Simulation summary

MgSO4 [Pnma] / DFT-r2SCAN / conduction-band effective mass along a: 0.50 m_0 / m_e* along b: 0.51 m_0 / effective mass of electrons along the crystallographic c axis: 0.53 m_0
beta-lithium orthophosphate / DFT-r2SCAN / m_e* along b: 0.61 m_0 / conduction-band effective mass along a: 0.63 m_0 / effective mass of electrons along the crystallographic c axis: 0.64 m_0
orthorhombic K₂CuP₂O₇ [Pnma, orthorhombic] / DFT-r2SCAN / m_e* along b: 4.7 m_0
FeSn2O2Cl2 [C2/m] / r2SCAN+U+rVV10 / m_e* (12° from [100]): 0.23 m_0 / m_e* along b: 0.63 m_0 / m_e* at 12° from the ab-plane normal: 1.7 m_0
C4H8ClN3O [P21/c] / r2SCAN+rVV10 / m_e* along b: 1.9 m_0 / electron effective mass at 16° from the c axis: 7.7 m_0 / electron mass in a direction 16° away from the perpendicular to the b–c plane: 40 m_0
monoclinic NH₄LuP₂O₇ [P2₁/c, monoclinic] / DFT-r2SCAN / electron effective mass along a direction 15° from [101̄]: 0.52 m_0 / m_e* along b: 0.54 m_0 / electron effective mass along a direction 8° from [101]: 0.58 m_0
orthorhombic C₃H₉Cl₃MnN₂O₂ [Pca2₁, orthorhombic] / r2SCAN+U+rVV10 / conduction-band effective mass along a: 5.8 m_0 / effective mass of electrons along the crystallographic c axis: 18 m_0
CaLaCoO4 [I4mm] / r2SCAN+U / electron mass m* in the basal (ab) plane: 0.40 m_0
monoclinic silicon(IV) oxide [C2/c, monoclinic] / DFT-r2SCAN / electron effective mass along a direction 4° from [101̄]: 0.54 m_0 / conduction-band effective mass normal to that direction: 0.55 m_0
NaV2O5 [Pmmn] / r2SCAN+U / m_e* along b: 12 m_0
triclinic SrZnF₆ (strontium zinc fluoride) [P1̄, triclinic] / DFT-r2SCAN / m_e* (14° from [100]): 1.4 m_0 / m_e* at 21° from b: 3.8 m_0 / m_e* at 21° from the ab-plane normal: 22 m_0
Bi6NpO12 [R-3] / DFT-r2SCAN / electron mass m* in the basal (ab) plane: 12 m_0 / effective mass of electrons along the crystallographic c axis: 2.7 m_0
C20H20Cl4CuN14 [P-1] / r2SCAN+rVV10 / conduction-band effective mass along a: 6.8 m_0
monoclinic neodymium ultraphosphate [P2₁/c, monoclinic] / DFT-r2SCAN / electron effective mass at 14° from the c axis: 0.55 m_0 / electron mass in a direction 14° away from the perpendicular to the b–c plane: 0.59 m_0 / m_e* along b: 0.61 m_0
AuTcBr6 [C2/m] / r2SCAN+rVV10 / effective mass of electrons along the crystallographic c axis: 0.75 m_0 / m_e* along b: 2.1 m_0
monoclinic (NH₄)₂Ge₇O₁₅ [C2/c, monoclinic] / DFT-r2SCAN / m_e* at 5° from the ab-plane normal: 0.41 m_0 / m_e* along b: 0.44 m_0 / m_e* (5° from [100]): 0.45 m_0
monoclinic ScWN₃ (scandium tungsten nitride) [P2₁/m, monoclinic] / DFT-r2SCAN / m_e* along b: 0.30 m_0 / electron effective mass at 11° from the c axis: 0.93 m_0 / electron mass in a direction 11° away from the perpendicular to the b–c plane: 0.94 m_0
CsMn2F6 [Imma] / r2SCAN+U / effective mass of electrons along the crystallographic c axis: 0.78 m_0 / m_e* along b: 0.99 m_0 / conduction-band effective mass along a: 1.2 m_0
orthorhombic La₂BiF₁₁ (lanthanum bismuth fluoride) [Ibam, orthorhombic] / DFT-r2SCAN / effective mass of electrons along the crystallographic c axis: 1.0 m_0 / m_e* along b: 1.2 m_0 / conduction-band effective mass along a: 1.7 m_0
monoclinic Ba₂CaCuMn₂F₁₄ [C2/c, monoclinic] / r2SCAN+U / m_e* along b: 28 m_0 / conduction-band effective mass along the [101] axis: 38 m_0
triclinic C₆H₃KN₈O₉ [P1̄, triclinic] / r2SCAN+rVV10 / electron mass in a direction 6° away from the perpendicular to the b–c plane: 3.9 m_0 / electron effective mass along a direction 8° from [011̄]: 9.1 m_0 / electron effective mass along a direction 18° from [011]: 25 m_0
C15H17N3O3 [P-1] / r2SCAN+rVV10 / electron mass in a direction 7° away from the perpendicular to the b–c plane: 18 m_0 / m_e* at 15° from b: 36 m_0
tetragonal Na₂GeTeS₄ [I4̄, tetragonal] / DFT-r2SCAN / electron mass m* in the basal (ab) plane: 0.96 m_0 / effective mass of electrons along the crystallographic c axis: 4.5 m_0
triclinic RbHg(HF₂)F₄ [P1̄, triclinic] / DFT-r2SCAN / electron effective mass along a direction 24° from [111̄]: 28 m_0
triclinic Mg₁₀FeO₁₁ (magnesium iron oxide) [P1̄, triclinic] / r2SCAN+U / electron effective mass along a direction 10° from [101̄]: 6.5 m_0 / electron effective mass along a direction 7° from [101]: 11 m_0 / electron effective mass at 5° from the normal to the ac plane: 26 m_0
trigonal Cs₃SrCd₂Br₉ (cesium strontium cadmium bromide) [P3̄m1, trigonal] / r2SCAN+rVV10 / electron mass m* in the basal (ab) plane: 0.27 m_0 / effective mass of electrons along the crystallographic c axis: 0.39 m_0
orthorhombic Gd₃UO₄Cl₄ [Pmm2, orthorhombic] / r2SCAN+U / m_e* along b: 1.7 m_0 / conduction-band effective mass along a: 1.7 m_0 / effective mass of electrons along the crystallographic c axis: 24 m_0
rhombohedral MgInGaO₄ (magnesium indium gallium oxide) [R3m, rhombohedral] / DFT-r2SCAN / electron mass m* in the basal (ab) plane: 0.28 m_0 / effective mass of electrons along the crystallographic c axis: 0.29 m_0
monoclinic NpSn₂Cl₈ (neptunium tin chloride) [C2/m, monoclinic] / r2SCAN+rVV10 / electron effective mass along a direction 23° from [101̄]: 9.6 m_0 / m_e* along b: 11 m_0 / electron effective mass along a direction 12° from [101]: 22 m_0
orthorhombic Tl₃V₂Cl₇ (thallium vanadium chloride) [Cmmm, orthorhombic] / r2SCAN+U+rVV10 / conduction-band effective mass along a: 0.46 m_0 / effective mass of electrons along the crystallographic c axis: 0.59 m_0 / m_e* along b: 1.7 m_0
orthorhombic NaScNp₂O₈ (sodium scandium neptunium oxide) [Cmmm, orthorhombic] / DFT-r2SCAN / effective mass of electrons along the crystallographic c axis: 1.9 m_0 / m_e* along b: 11 m_0
tetragonal BaFe₄Sb₂O₁₂ [I4/m, tetragonal] / r2SCAN+U / electron mass m* in the basal (ab) plane: 47 m_0 / effective mass of electrons along the crystallographic c axis: 3.3 m_0